compound & space group & functional & remark & bulk over shear modulus & longitudinal sound speed [km/s] & transverse sound speed [km/s] & mean sound speed [km/s] & Debye temperature [K] & minimum lattice thermal conductivity [W/(m K)] \\
\hline
ScVO8Se2 & P21/c, #14 & DFT (r2SCAN) & - & 1.26 & 4.45 & 2.76 & 3.05 & 380 & 0.98 \\
SnTi12Sb3 & Pmmm, #47 & DFT (r2SCAN) & metallic, and in good metals electrons carry most of the heat & 1.91 & 5.75 & 3.19 & 3.55 & 404 & 0.98 \\